Computed values

With r2SCAN on r2SCAN+rVV10 geometries, we obtain for an Al atom (in C2H6Al; bonded to 2 C, and to 2 O of the surface) of the adsorbed product of the step O-H* + AlMe3 → O-AlMe2* + CH4 on amorphous Al2O3 with 7.2 OH groups/nm² (0.90 nm⁻² coverage) (remark: one small patch, and a learned potential made the glass; the surface is metastable, as it has a lower form; the product may have lower forms) a Bader charge on Al in the ground state of 2.36 e, a Bader charge on Al in the core-hole state, including the charge of the hole of 2.58 e and an adsorbate Bader electron gain in the core-hole state (overstates charge transfer) of 0.26.
With r2SCAN, we obtain for a calcium atom occupying an aluminum lattice site adjacent to an oxygen atom occupying a nitrogen lattice site (CaAl–ON) in AlN (aluminum nitride) (in the q = 0 charge state) a mean Bader charge per atom for 2 Al atoms lying 2.3 Å from the defect center of 2.41 e, an Al Bader charge (one atom, 2.4 Å from the defect center) of 2.41 e, a N QTAIM charge (single atom, 2.8 Å from the defect centre, lower-valued of 2 site types there) of -2.40 e, an average Bader charge of 3 N atoms 2.8 Å from the defect center (higher-valued of 2 types at that distance) of -2.31 e, a mean Bader charge per atom for 2 N atoms lying 3.2 Å from the defect center of -2.40 e and an Al Bader charge (one atom, 3.3 Å from the defect center) of 2.40 e.
Calculations on Al interstitial in a-GeSe2 (charge state +3, averaged over the lowest-energy site in each cell) with r2SCAN (remark: a learned potential made the glass; the guest binds to a flaw of the glass in some cells) yield a QTAIM charge of Al of 2.23 e and a total spin moment of the cell of 0.0 Bohr magnetons.
With r2SCAN on r2SCAN+rVV10 geometries, we obtain for an Al atom (bonded to O and 2 C, and to N of the surface) of intact adsorbed AlMe2(OiPr) on TiN(111) with a complete NH monolayer at the would-be N positions (1.08 nm⁻² coverage) (remark: an idealized termination) a Bader charge on Al in the ground state of 2.36 e.
With r2SCAN on r2SCAN+rVV10 geometries, we obtain for a surface Al atom (bonded to 6 Al, and to F of the adsorbate; 0.4 Å above the adsorbate-free surface's top heavy atom; one of 2 alike) beside reacted MoF6 (split into F4Mo (on Al) and 2 × F (on Al)) on bare Al(111) (coverage 0.91 per nm²) (remark: other products may be lower) a Bader charge on Al in the ground state of 0.78 e and a Bader charge on Al in the core-hole state, including the charge of the hole of -0.31 e.
Calculations on an Al atom (in AlCl; bonded to Cl, and to 3 N of the surface) of reacted AlCl3 (split into AlCl (on N) and 2 × Cl (on Si)) on adsorbate-free β-Si3N4(10-10) (0.76 nm⁻² coverage) with r2SCAN on r2SCAN+rVV10 geometries (remark: other products may be lower) yield a Bader charge on Al in the ground state of 2.39 e, a Bader charge on Al in the core-hole state, including the charge of the hole of 2.63 e and an adsorbate Bader electron gain in the core-hole state (overstates charge transfer) of 0.48.
With r2SCAN, we obtain for an Al atom (bonded to 3 O at 1.72 to 1.77 Å and 1 C at 1.89 Å; bonded to the added C; 2.8 Å into the amorphous Al2O3 from the electrode's outer plane) at C on O's site (0.9 Å outside the electrode's outer plane) in a stack of a-Al2O3 between two Mo(110) contacts (6.2 extra O/nm²) (remark: one small model of the interface; the stack has a lower, rebuilt form; includes a wider rearrangement of the stack; atoms move off their sites) a Bader charge on Al in the ground state of 2.53 e and a number of extra electrons on the core-ionised atom in bands within approximately 1 eV of the Fermi level of 0.01.
Calculations on N on O's site next to N on O's site in rhombohedral LaAlO3 [R-3c] (charge 0, atom: Al with 4 O at 1.81 to 1.97 Å and 2 N at 1.86 to 1.89 Å, 1.9 Å from the defect) with r2SCAN yield a ground-state Bader charge of Al of 2.49 e and a change in Al Bader charge relative to the perfect crystal of -0.03 e.
With r2SCAN on r2SCAN+rVV10 geometries, we obtain for an Al atom (in C4H10Al; bonded to 2 C, and to Ge of the surface) of reacted AlEt3 (split into C4H10Al (on Ge) and C2H5 (on Ge)) on bare Ge(100), with buckled dimers (p(2×2)) (coverage 0.78 per nm²) (remark: other products may be lower) a Bader charge on Al in the ground state of 2.08 e, a Bader charge on Al in the core-hole state, including the charge of the hole of 1.47 e and an adsorbate Bader electron gain in the core-hole state (overstates charge transfer) of 1.03.
Calculations on a missing arsenic atom adjacent to a hydrogen interstitial (V(As)–H(i)) in AlAs (aluminum arsenide) (charge 0, atom: Al with 3 As at 2.47 to 2.65 Å and 1 Al at 2.95 Å, 2.1 Å from the defect) with r2SCAN (remark: the vacancy's electrons may be shared out unevenly) yield a ground-state Bader charge of Al of 1.32 e and a change in Al Bader charge relative to the perfect crystal of -0.67 e.
With r2SCAN, we obtain for IrAl3 intermetallic [No. 194] (isostructural with Na3As) a QTAIM atomic charge of Al at the site neighbouring 4 Ir and 7 Al of 1.88 e, a net Bader charge of Ir on the site with 11 Al nearest neighbors of -5.72 e and a QTAIM atomic charge of Al at the site neighbouring 3 Ir and 6 Al of 1.95 e.
With r2SCAN, we obtain for Al on Si's site next to P on Si's site in Si2N2O [Cmc21] (charge 0, atom: Al with 1 O at 1.77 Å and 3 N at 1.81 to 1.82 Å, part of the defect) a ground-state Bader charge of Al of 2.45 e.